First-principles data

[r2SCAN] Al5N2PAs2 [R3m], at 4 GPa (remark: without LO-TO splitting): maximum zone-center phonon frequency (no LO-TO splitting) = 741 1/cm